adsorbate-free Ru(0001), band of the rock of CH3 bonded to C (the 3rd highest in wavenumber of 4 such; 2 modes per cell) at the reacting site before the step ZnEt* → Zn* + Et* (earlier: ZnEt2 dissociates at its bond to Et), 1.0 nm² cell; DFT-PBEsol (remark: not checked against measurements); infrared intensity (per cell, field normal to the surface): 0.0 km/mol
α-cristobalite SiO2(101) with 4.9 single silanols per nm², band of the antisymmetric deformation of CH3 bonded to Al (6 modes per cell) at the reacting site after the step O-SiMe3* + [AlMe2(OiPr)]2 → O-Al2Me3(OiPr)2* + SiMe4 (earlier: SiMe3(NMe2) binds at O-H and loses NMe2 as HNMe2), 1.6 nm² cell; DFT-PBEsol (remark: not checked against measurements; the product may have lower forms); infrared intensity (per cell, field normal to the surface): 3.4 km/mol
otherwise H-covered Si(110), band of the antisymmetric Si-H stretch of SiH3 bonded to Si (one mode per cell) at the reacting site after the step Si2H6(g) → Si2H5* + H* (at two bonded surface atoms (bare Si and bare Ge)), 1.3 nm² cell; DFT-PBEsol (remark: not checked against measurements; the product may have lower forms; rough, from few k-points); infrared intensity (per cell, summed over both in-plane directions): 87 km/mol
clean Ge(001)-2×1, band of the scissor of SiH2 bonded to C and Ge (one mode per cell) at the reacting site after the step SiH3CH3(g) → SiH2CH3* + H* (at the two atoms of one dimer (bare Ge and bare Ge)), 2.6 nm² cell; rev-vdW-DF2 (remark: not checked against measurements; the product may have lower forms); infrared intensity (per cell, field normal to the surface): 3.6 km/mol